Computed values

We ran PBEsol on HSE06 geometries on Si on C's site next to Ti on Si's site in 4H-SiC in P63mc (4H polytype, charge +3, spin 1/2, on the quasi-cubic site of C and the quasi-cubic site of Si, about Cs symmetry, nucleus: Si with 4 C at 1.81 to 1.93 Å, 1 Ti at 2.29 Å and 3 Si at 2.41 to 2.45 Å, part of the defect, 2.29 Å from the atom with the most spin) (remark: the ground state is unsure; the isotropic part lacks core polarization) and found that its isotropic ²⁹Si hyperfine coupling a is 4.34 MHz and its axial ²⁹Si hyperfine coupling b (A∥ = a + 2b) is -0.64 MHz.